## HfNbAg (001) surface in #129, 9.6 Å film
GAM results
electronic DOS in a window of about ±0.2 eV centered on the Fermi energy: 1.653 states/eV per atom

## Zr3NbAl2C2 (11-20) surface in #156, 6.5 Å film
DFT-PBEsol results
electronic DOS in a window of about ±0.2 eV centered on the Fermi energy: 0.630 states/eV per atom

## TiAlN (100) surface in #119, 8.3 Å film
DFT-HSE06 results
electronic DOS in a window of about ±0.2 eV centered on the Fermi energy: 0.354 states/eV per atom

## Pt4CuSn in #12
DFT-PBEsol results
electronic DOS in a window of about ±0.2 eV centered on the Fermi energy: 0.535 states/eV per atom

## V4MoIr5 (110) surface in #123, 7.7 Å film
DFT (LDA) results
electronic DOS in a window of about ±0.2 eV centered on the Fermi energy: 1.195 states/eV per atom

## Ta3Ag2 in #139
HISS results
electronic DOS in a window of about ±0.2 eV centered on the Fermi energy: 0.441 states/eV per atom

## CrFeCo2 (100) surface in #119, 5.2 Å film
DFT-PBEsol results
remark: doubtful
electronic DOS in a window of about ±0.2 eV centered on the Fermi energy: 1.496 states/eV per atom
spin polarization ratio near the Fermi energy: -46.16 %
largest local magnetic moment (spin contribution): 2.593 μB

## Ni6SnSe2 (100) surface in #107, 7.3 Å film
DFT-HSE06 results
electronic DOS in a window of about ±0.2 eV centered on the Fermi energy: 0.386 states/eV per atom

## Sc3RuAl3Sn2 in P-62m
r²SCAN+rVV10 results
electronic DOS in a window of about ±0.2 eV centered on the Fermi energy: 0.277 states/eV per atom

## GeSSe in #25, isolated sheet, 2 layers
rVV10 results
electronic DOS in a window of about ±0.2 eV centered on the Fermi energy: 0.108 states/eV per atom

## CeSi2 (cerium disilicide) in #141
optB86b-vdW results
electronic DOS in a window of about ±0.2 eV centered on the Fermi energy: 1.734 states/eV per atom

## InSb2Te4 in #166, isolated sheet, 1 layer
DFT-r2SCAN results
remark: doubtful
electronic DOS in a window of about ±0.2 eV centered on the Fermi energy: 0.492 states/eV per atom

## PtAu (100) surface in #65, 8.3 Å film
DFT-r2SCAN results
remark: doubtful
electronic DOS in a window of about ±0.2 eV centered on the Fermi energy: 0.865 states/eV per atom

## ZrPS (100) surface in #129, 5.3 Å film
mBEEF results
electronic DOS in a window of about ±0.2 eV centered on the Fermi energy: 0.321 states/eV per atom

## Y3Ru2Ge4 in C2/m, (010) surface, 4.3 Å film
DFT-HSE06 results
remark: doubtful: the k-mesh, or the interpolation on it, may be too coarse
electronic DOS in a window of about ±0.2 eV centered on the Fermi energy: 0.621 states/eV per atom

## Ta8Au (001) surface in #139, 5.1 Å film
HISS results
electronic DOS in a window of about ±0.2 eV centered on the Fermi energy: 0.768 states/eV per atom

## TaRh2Ni in I4/mmm
DFT (LDA) results
electronic DOS in a window of about ±0.2 eV centered on the Fermi energy: 1.027 states/eV per atom
Fermi-surface average of v_F: 3.098 10⁵ m/s

## Ti2Ag (100) surface in #139, 7.3 Å film
DFT-HSE06 results
electronic DOS in a window of about ±0.2 eV centered on the Fermi energy: 0.675 states/eV per atom

## RuIr2Co2, thin (0001)-oriented layer, about 10 Å thick (on the ordered crystal's own axes), with Ag for the outermost Ir
DFT (LDA) results
electronic DOS in a window of about ±0.2 eV centered on the Fermi energy: 1.049 states/eV per atom
spin polarization ratio near the Fermi energy: -29.54 %
largest local magnetic moment (spin contribution): 1.076 μB

## CaCoSb2 (101) surface in #129, 7.8 Å film
MGGAC results
electronic DOS in a window of about ±0.2 eV centered on the Fermi energy: 0.440 states/eV per atom
spin polarization ratio near the Fermi energy: 39.86 %
largest local magnetic moment (spin contribution): 2.074 μB

## HfZr4CN4 in Imm2, (010) surface, 9.1 Å film
optPBE-vdW results
electronic DOS in a window of about ±0.2 eV centered on the Fermi energy: 0.352 states/eV per atom

## Fe5Ir (100) surface in #65, 6.1 Å film
DFT-PBEsol results
electronic DOS in a window of about ±0.2 eV centered on the Fermi energy: 1.153 states/eV per atom
spin polarization ratio near the Fermi energy: -10.82 %
largest local magnetic moment (spin contribution): 2.730 μB

## HgSnBi2, thin (11-20)-oriented layer, about 9 Å thick ({110} on the underlying cubic axes), with Mg for the outermost Hg
DFT-r2SCAN results
remark: doubtful
electronic DOS in a window of about ±0.2 eV centered on the Fermi energy: 0.507 states/eV per atom

## CaCo2B2N in I4/mmm, (100) surface, 5.1 Å film
DFT-PBEsol results
electronic DOS in a window of about ±0.2 eV centered on the Fermi energy: 0.634 states/eV per atom
spin polarization ratio near the Fermi energy: -20.57 %
largest local magnetic moment (spin contribution): 0.147 μB

## Ag2In3 in P4/mbm, (100) surface, 11.2 Å film
vdW-DF-cx results
electronic DOS in a window of about ±0.2 eV centered on the Fermi energy: 0.379 states/eV per atom

## Sr6InAl (100) surface in #139, 14.3 Å film
DFT-r2SCAN results
remark: doubtful
electronic DOS in a window of about ±0.2 eV centered on the Fermi energy: 0.786 states/eV per atom

## WPt2Ni (100) surface in #139, 7.6 Å film
DFT-HSE06 results
electronic DOS in a window of about ±0.2 eV centered on the Fermi energy: 0.395 states/eV per atom

## La2Fe3 (10-10) surface in #164, 3.5 Å film
DFT-HSE06 results
electronic DOS in a window of about ±0.2 eV centered on the Fermi energy: 0.393 states/eV per atom
spin polarization ratio near the Fermi energy: -11.18 %
largest local magnetic moment (spin contribution): 2.737 μB

## YScInAl (110) surface in #216, 12.5 Å film
DFT (LDA) results
electronic DOS in a window of about ±0.2 eV centered on the Fermi energy: 0.758 states/eV per atom

## CaZr5N6 in C2/m, (010) surface, 14.6 Å film
DFT-PBEsol results
electronic DOS in a window of about ±0.2 eV centered on the Fermi energy: 0.318 states/eV per atom

## Nb2IrPd, thin (110)-oriented layer, about 8 Å thick
DFT-PBEsol results
electronic DOS in a window of about ±0.2 eV centered on the Fermi energy: 0.912 states/eV per atom

## TaW3 in #71
DFT (LDA) results
electronic DOS in a window of about ±0.2 eV centered on the Fermi energy: 0.377 states/eV per atom
Fermi-surface average of v_F: 7.851 10⁵ m/s